Within BEEF-vdW, CuCaO2 in Cmmm is found to have a density of states within about 0.4 eV of the Fermi level of 0.335 states/eV per atom.

Within DFT (PBEsol), Au4MgSr2Ge3 in P-4m2 is found to have a density of states within about 0.4 eV of the Fermi level of 0.407 states/eV per atom.